{"formula": "carbon-doped oxide (SiCOH) with one CH3 for every three Si (amorphous Si₃₀C₁₀O₅₅H₃₀ model)", "case": "reaction Si-CH3 + HF → Si-F + CH4 of one molecule with one Si-CH3 bond, attack at the Si of one SiO3C1 unit, 1.83 Å bond taken as typical, leaving C attached to 3 H and 1 Si at 110°, 110° and 112° to this bond", "xc": "rev-vdW-DF2 on r2SCAN+rVV10 geometries", "remark": "not checked against measurements; the glass is a bond-switching model", "energy of the molecule beside the bond before it reacts (relative to the free gas and the empty glass) [eV]": -0.41}
{"formula": "glassy Ga₂O₃", "case": "reaction Ga-O + H2O → Ga-OH + H-O of one molecule with one Ga-O bond, one representative bond, d(Ga–O) = 1.84 Å, forming ∠Ga–O–Ga = 114° and 114°, attacked Ga bound to 4 O, leaving O to 3 Ga", "xc": "rev-vdW-DF2 on r2SCAN+rVV10 geometries", "remark": "not checked against measurements; a learned potential made the glass; other bonds change too; the search is unsure in glasses with a metal", "energy of the molecule beside the bond before it reacts (relative to the free gas and the empty glass) [eV]": 0.58}
{"formula": "hydrogenated amorphous silicon carbide (SiC:H) with 42% H (modelled as Si40C44H60)", "case": "reaction Si-H + NH3 → Si-NH2 + H2 of one molecule with one Si-H bond, at one 1.49 Å bond picked as typical, with the attacked Si bonded to 2 H and 2 C, and the leaving H to 1 Si", "xc": "PBE0-D3(BJ) on r2SCAN+rVV10 geometries", "remark": "not checked against measurements; the glass is a bond-switching model", "energy of the molecule beside the bond before it reacts (relative to the free gas and the empty glass) [eV]": -0.06}
{"formula": "amorphous Al2SiO5", "case": "reaction Si-O + HF → Si-F + H-O of one molecule with one Si-O bond, at one 1.57 Å bond picked for a low transition state, with the attacked Si bonded to 4 O, and the leaving O to 1 Si and 1 Al at an angle of 121° to the bond", "xc": "r2SCAN+rVV10", "remark": "not checked against measurements; a learned potential made the glass; other bonds change too; the search is unsure in glasses with a metal", "energy of the molecule beside the bond before it reacts (relative to the free gas and the empty glass) [eV]": -0.37}
{"formula": "OSG network (SiCOH) of composition Si₂₂C₂₂O₃₃H₆₆ with as many CH3 groups as silicon atoms", "case": "reaction Si-CH3 + NH3 → Si-NH2 + CH4 of one molecule with one Si-CH3 bond, scission of one 1.84 Å bond chosen for its low-lying transition state, with 3 O and 1 C around the attacked silicon and 3 H and 1 Si around the leaving carbon, whose other bonds lie 110°, 111° and 113° from it", "xc": "PBE0-D3(BJ) on r2SCAN+rVV10 geometries", "remark": "not checked against measurements; the glass is a bond-switching model", "energy of the molecule beside the bond before it reacts (relative to the free gas and the empty glass) [eV]": -0.11}
{"formula": "hydrogenated amorphous silicon, with 10% H (modelled as H12Si108)", "case": "reaction Si-H + H2 → Si-H + H2 of one molecule with one Si-H bond, at one 1.5 Å bond picked as typical, with the attacked Si bonded to H at 1.50, Si at 2.38, Si at 2.39 and Si at 2.41 Å, and the leaving H to 1 Si", "xc": "PBE0-D3(BJ) on r2SCAN+rVV10 geometries", "remark": "not checked against measurements; a learned potential made the glass; some cells of the glass have a lower form", "energy of the molecule beside the bond before it reacts (relative to the free gas and the empty glass) [eV]": 0.04}
{"formula": "H-containing amorphous SiBCN (8 at.% H, simulated as Si₂₈B₂₄N₅₄C₈H₁₀)", "case": "reaction B-C + H2O → B-OH + H-C of one molecule with one B-C bond, single typical site, bond length 1.6 Å, target B coordination: 2 N and 1 C, leaving C coordination: 4 B, angles to the bond at C: 108°, 118°, 119°", "xc": "r2SCAN on r2SCAN+rVV10 geometries", "remark": "not checked against measurements; the glass is a bond-switching model; this glass's gap and easiest reactions may be those of defects", "energy of the molecule beside the bond before it reacts (relative to the free gas and the empty glass) [eV]": -0.33}
{"formula": "amorphous Al2O3", "case": "reaction Al-O + H2 → Al-H + H-O of one molecule with one Al-O bond, at one 1.72 Å bond picked for a low transition state, with the attacked Al bonded to 4 O, and the leaving O to 3 Al at angles of 127° and 148° to the bond", "xc": "rev-vdW-DF2 on r2SCAN+rVV10 geometries", "remark": "not checked against measurements; a learned potential made the glass; other bonds change too; the search is unsure in glasses with a metal; includes a lasting rearrangement of the glass", "energy of the molecule beside the bond before it reacts (relative to the free gas and the empty glass) [eV]": 0.32}
{"formula": "hydrogenated a-SiCN containing 21 atom % H (Si₄₆N₃₂C₂₆H₂₈ supercell)", "case": "reaction Si-H + NH3 → Si-NH2 + H2 of one molecule with one Si-H bond, one representative site: d(Si–H) = 1.49 Å, attacked Si neighbors 1 H + 1 N + 2 C, leaving H neighbors 1 Si", "xc": "PBE0-D3(BJ) on r2SCAN+rVV10 geometries", "remark": "not checked against measurements; the glass is a bond-switching model; other bonds change too; this glass's gap and easiest reactions may be those of defects", "energy of the molecule beside the bond before it reacts (relative to the free gas and the empty glass) [eV]": 0.08}
{"formula": "glassy Si₄O₅N₂", "case": "reaction Si-O + H2O → Si-OH + H-O of one molecule with one Si-O bond, attack on Si bonded to 3 O and 1 N, cleaving one typical 1.62 Å bond to O that bridges 2 Si at 124°", "xc": "PBE0-D3(BJ) on r2SCAN+rVV10 geometries", "remark": "not checked against measurements; a learned potential made the glass", "energy of the molecule beside the bond before it reacts (relative to the free gas and the empty glass) [eV]": -0.48}
{"formula": "organosilicate glass (SiCOH) with 25% of its bridges as Si-CH₂-Si (Si₃₂C₁₆O₄₈H₃₂ model)", "case": "reaction Si-O + NH3 → Si-NH2 + H-O of one molecule with one Si-O bond, one site picked for a low-lying product, d(Si–O) = 1.62 Å, ∠Si–O–Si = 131°, attacked Si bound to 4 O, leaving O to 2 Si", "xc": "r2SCAN on r2SCAN+rVV10 geometries", "remark": "not checked against measurements; the glass is a bond-switching model", "energy of the molecule beside the bond before it reacts (relative to the free gas and the empty glass) [eV]": -0.27}
{"formula": "hydrogenated a-SiCN containing 39 atom % H (Si₃₆N₂₂C₂₈H₅₄ supercell)", "case": "reaction Si-N + H2S → Si-SH + H-N of one molecule with one Si-N bond, one reaction site selected for a low transition state, bond length 1.71 Å, 4 N on the attacked Si, 1 H and 2 Si on the leaving N, angles to that bond at N of 112° and 127°", "xc": "r2SCAN+rVV10", "remark": "not checked against measurements; the glass is a bond-switching model", "energy of the molecule beside the bond before it reacts (relative to the free gas and the empty glass) [eV]": -0.41}
{"formula": "glassy TiO₂", "case": "reaction Ti-O + HF → Ti-F + H-O of one molecule with one Ti-O bond, breaking one 1.78 Å bond, chosen for its low saddle-point energy, between an attacked Ti with 5 O ligands and a leaving O linking 2 Ti at an angle of 131°", "xc": "PBE0-D3(BJ) on r2SCAN+rVV10 geometries", "remark": "not checked against measurements; a learned potential made the glass; other bonds change too; the search is unsure in glasses with a metal; the energy may include a settling of the glass", "energy of the molecule beside the bond before it reacts (relative to the free gas and the empty glass) [eV]": -0.17}
{"formula": "organosilicate glass (SiCOH) with CH3/Si = 2/3 (Si₂₇C₁₈O₄₅H₅₄ model)", "case": "reaction Si-CH3 + CH3OH → Si-OCH3 + CH4 of one molecule with one Si-CH3 bond, attack at the Si of one SiO3C1 unit, 1.85 Å bond taken as typical, leaving C attached to 3 H and 1 Si at 111°, 111° and 111° to this bond", "xc": "r2SCAN+rVV10", "remark": "not checked against measurements; the glass is a bond-switching model", "energy of the molecule beside the bond before it reacts (relative to the free gas and the empty glass) [eV]": -0.45}
{"formula": "H-free a-SiO_xC_y with 9 at.% C (cell composition Si₄₂C₁₀O₆₄)", "case": "reaction Si-C + H2 → Si-H + H-C of one molecule with one Si-C bond, at one 1.98 Å bond picked for a low transition state and for a low product, with the attacked Si bonded to 3 O and 1 C, and the leaving C to 4 Si at angles of 108°, 108° and 120° to the bond", "xc": "r2SCAN on r2SCAN+rVV10 geometries", "remark": "not checked against measurements; the glass is a bond-switching model", "energy of the molecule beside the bond before it reacts (relative to the free gas and the empty glass) [eV]": -0.05}
{"formula": "glassy ZrO₂", "case": "reaction Zr-O + H2O → Zr-OH + H-O of one molecule with one Zr-O bond, one representative bond, d(Zr–O) = 2.05 Å, forming ∠Zr–O–Zr = 98° and 140°, attacked Zr bound to 7 O, leaving O to 3 Zr", "xc": "r2SCAN on r2SCAN+rVV10 geometries", "remark": "not checked against measurements; a learned potential made the glass; other bonds change too; the search is unsure in glasses with a metal", "energy of the molecule beside the bond before it reacts (relative to the free gas and the empty glass) [eV]": 1.72}
{"formula": "amorphous Zr2Al2O7", "case": "reaction Zr-O + H2O → Zr-OH + H-O of one molecule with one Zr-O bond, at one 2.06 Å bond picked as typical, with the attacked Zr bonded to 8 O, and the leaving O to 3 Zr at angles of 111° and 121° to the bond", "xc": "PBE0-D3(BJ) on r2SCAN+rVV10 geometries", "remark": "not checked against measurements; a learned potential made the glass; other bonds change too; the search is unsure in glasses with a metal", "energy of the molecule beside the bond before it reacts (relative to the free gas and the empty glass) [eV]": 0.66}
{"formula": "glassy SiO₂", "case": "reaction Si-O + NH3 → Si-NH2 + H-O of one molecule with one Si-O bond, at a typical Si–O–Si linkage of 126°, breaking bond 1.63 Å, target Si bonded to 4 O, leaving O to 2 Si", "xc": "PBE0-D3(BJ) on r2SCAN+rVV10 geometries", "remark": "not checked against measurements; a learned potential made the glass; other bonds change too", "energy of the molecule beside the bond before it reacts (relative to the free gas and the empty glass) [eV]": -0.35}
{"formula": "F-doped silicon oxide (SiOF) with 7 at.% F (amorphous Si₃₆F₈O₆₈ model)", "case": "reaction Si-F + HF → Si-F + HF of one molecule with one Si-F bond, one site selected as typical, initial bond length 1.59 Å, attacked Si linked to 1 F and 3 O, leaving-group F to 1 Si", "xc": "rev-vdW-DF2 on r2SCAN+rVV10 geometries", "remark": "not checked against measurements; the glass is a bond-switching model", "energy of the molecule beside the bond before it reacts (relative to the free gas and the empty glass) [eV]": -0.44}
{"formula": "H-containing amorphous SiOCN (11 at.% H, simulated as Si₄₀O₄₀N₁₈C₁₀H₁₄)", "case": "reaction Si-O + H2O → Si-OH + H-O of one molecule with one Si-O bond, at one 1.67 Å bond selected for a low product energy, attacked Si coordinated by 3 O and 1 C, leaving O by 2 Si, Si–O–Si angle 172°", "xc": "rev-vdW-DF2 on r2SCAN+rVV10 geometries", "remark": "not checked against measurements; the glass is a bond-switching model", "energy of the molecule beside the bond before it reacts (relative to the free gas and the empty glass) [eV]": -0.58}
{"formula": "glassy Zn₂SiO₄", "case": "reaction Si-O + HF → Si-F + H-O of one molecule with one Si-O bond, at a 1.63 Å scissile bond chosen as representative, where the attacked silicon has 4 O ligands and the leaving oxygen binds 1 Si and 2 Zn at 122° and 129° to the bond", "xc": "PBE0-D3(BJ) on r2SCAN+rVV10 geometries", "remark": "not checked against measurements; a learned potential made the glass; other bonds change too; the search is unsure in glasses with a metal; the molecule is no longer intact at the start", "energy of the molecule beside the bond before it reacts (relative to the free gas and the empty glass) [eV]": 1.38}
{"formula": "phosphosilicate glass (PSG) with P:Si = 1:8 (Si₃₂P₄O₇₄ model)", "case": "reaction Si-O + NH3 → Si-NH2 + H-O of one molecule with one Si-O bond, one 1.65 Å bond chosen for a low-energy saddle point, first coordination shell 4 O around the attacked Si and 1 P + 1 Si around the leaving O, whose bond angle is 153°", "xc": "r2SCAN on r2SCAN+rVV10 geometries", "remark": "not checked against measurements; the glass is a bond-switching model", "energy of the molecule beside the bond before it reacts (relative to the free gas and the empty glass) [eV]": -0.35}
{"formula": "glassy Ta₂O₅", "case": "reaction Ta-O + NH3 → Ta-NH2 + H-O of one molecule with one Ta-O bond, one site picked for a low-lying product, d(Ta–O) = 1.92 Å, ∠Ta–O–Ta = 153°, attacked Ta bound to 5 O, leaving O to 2 Ta", "xc": "PBE0-D3(BJ) on r2SCAN+rVV10 geometries", "remark": "not checked against measurements; a learned potential made the glass; the search is unsure in glasses with a metal", "energy of the molecule beside the bond before it reacts (relative to the free gas and the empty glass) [eV]": -0.80}
{"formula": "borophosphosilicate glass with three B and two P to 14 Si (modelled as Si28B6P4O75)", "case": "reaction P-O + HF → P-F + H-O of one molecule with one P-O bond, at one 1.56 Å bond picked as typical, with the attacked P bonded to 4 O, and the leaving O to 1 P and 1 Si at an angle of 134° to the bond", "xc": "r2SCAN+rVV10", "remark": "not checked against measurements; the glass is a bond-switching model", "energy of the molecule beside the bond before it reacts (relative to the free gas and the empty glass) [eV]": -0.59}
{"formula": "glassy SrTiO₃", "case": "reaction Ti-O + H2O → Ti-OH + H-O of one molecule with one Ti-O bond, at one 1.76 Å bond between the attacked Ti (bonded to 5 O) and the leaving O (bonded to 1 Ti and 2 Sr, at 96° and 141° to the bond), selected for its low transition state", "xc": "r2SCAN on r2SCAN+rVV10 geometries", "remark": "not checked against measurements; a learned potential made the glass; other bonds change too; the search is unsure in glasses with a metal", "energy of the molecule beside the bond before it reacts (relative to the free gas and the empty glass) [eV]": -0.39}
{"formula": "glassy As₂Se₃", "case": "reaction As-As + H2O → As-OH + H-As of one molecule with one As-As bond, at one 2.55 Å bond picked as typical, with the attacked As bonded to 2 Se and 1 As, and the leaving As to 2 Se and 1 As at angles of 101° and 103° to the bond", "xc": "rev-vdW-DF2 on r2SCAN+rVV10 geometries", "remark": "not checked against measurements; a learned potential made the glass", "energy of the molecule beside the bond before it reacts (relative to the free gas and the empty glass) [eV]": -0.61}
{"formula": "SiN:H (amorphous, H content 20 at.%, model Si₄₄N₆₂H₂₆)", "case": "reaction Si-H + HF → Si-F + H2 of one molecule with one Si-H bond, one bond (r = 1.48 Å) selected for low ETS, attacked Si with r(Si–H) = 1.48 Å and r(Si–N) = 1.71/1.76/1.79 Å, leaving H CN = 1 (Si)", "xc": "PBE0-D3(BJ) on r2SCAN+rVV10 geometries", "remark": "not checked against measurements; the glass is a bond-switching model", "energy of the molecule beside the bond before it reacts (relative to the free gas and the empty glass) [eV]": -0.85}
{"formula": "amorphous HfO2", "case": "reaction Hf-O + NH3 → Hf-NH2 + H-O of one molecule with one Hf-O bond, at one 2.04 Å bond picked as typical, with the attacked Hf bonded to 6 O, and the leaving O to 3 Hf at angles of 103° and 140° to the bond", "xc": "r2SCAN+rVV10", "remark": "not checked against measurements; a learned potential made the glass; other bonds change too; the search is unsure in glasses with a metal; counted from a lower form of the glass", "energy of the molecule beside the bond before it reacts (relative to the free gas and the empty glass) [eV]": 0.25}
{"formula": "borosilicate glass with a 4:15 molar ratio of boron to silicon (model composition Si₃₀B₈O₇₂)", "case": "reaction B-O + NH3 → B-NH2 + H-O of one molecule with one B-O bond, one reaction site chosen for a low transition state: 1.37 Å bond, attacked B 3-fold coordinated by O, leaving O linked to 1 B and 1 Si at 124° from the bond", "xc": "r2SCAN on r2SCAN+rVV10 geometries", "remark": "not checked against measurements; the glass is a bond-switching model", "energy of the molecule beside the bond before it reacts (relative to the free gas and the empty glass) [eV]": -0.83}
{"formula": "glassy Si₂N₂O", "case": "reaction Si-O + HBr → Si-Br + H-O of one molecule with one Si-O bond, one site selected for a low-lying transition state and product, d(Si–O) = 1.63 Å, ∠Si–O–Si = 120°, attacked Si with 3 O and 1 N neighbors, leaving O with 2 Si", "xc": "r2SCAN+rVV10", "remark": "not checked against measurements; a learned potential made the glass", "energy of the molecule beside the bond before it reacts (relative to the free gas and the empty glass) [eV]": 0.25}
{"formula": "a-BN with sp² hybridization", "case": "reaction B-N + NH3 → B-NH2 + H-N of one molecule with one B-N bond, one representative bond, d(B–N) = 1.46 Å, forming ∠B–N–B = 106° and 128°, attacked B bound to 3 N, leaving N to 3 B", "xc": "rev-vdW-DF2 on r2SCAN+rVV10 geometries", "remark": "not checked against measurements; the glass is a bond-switching model; other bonds change too; the molecule is no longer intact at the start", "energy of the molecule beside the bond before it reacts (relative to the free gas and the empty glass) [eV]": 0.01}
{"formula": "glassy LaAlO₃", "case": "reaction La-O + NH3 → La-NH2 + H-O of one molecule with one La-O bond, at one 2.37 Å bond picked for a low product, with the attacked La bonded to 6 O, and the leaving O to 4 La at angles of 96°, 115° and 138° to the bond", "xc": "PBE0-D3(BJ) on r2SCAN+rVV10 geometries", "remark": "not checked against measurements; a learned potential made the glass; other bonds change too; the search is unsure in glasses with a metal", "energy of the molecule beside the bond before it reacts (relative to the free gas and the empty glass) [eV]": -1.00}